| compound | space group | system | functional | result |
|---|---|---|---|---|
| α-BaAl2Ge2 | - | (100) facet, terminated by half a layer of Ba, with Ge beneath | DFT (r2SCAN) | surface energy per unit area 0.83 J m-2 |
| Cs2Te3 | Cmc2_1, no. 36 | substitutional Br on the Te site (BrTe), site 8b at 0.25 0.33 0.85 | r²SCAN+rVV10 with HSE06 band edges | number of singly occupied orbitals in the +1 charge state 0.00; number of singly occupied orbitals in the 0 charge state 1; number of singly occupied orbitals in the -1 charge state 0.00 |
| BaSrZn2O2Se2 | P3m1, no. 156 | Se vacancy (VSe), site 1a at 0 0 0.7, in the growth that favours it most | r²SCAN with HSE06 band edges | defect formation energy at mid-gap 1.39 eV |
| InGaO3 | R-3 | Si on Ga's site, in the growth that favours it most | r²SCAN with HSE06 band edges | defect formation energy of the +1 charge state for EF at the valence band edge -2.32 eV; defect formation energy of the 0 charge state for EF at the valence band edge 1.08 eV |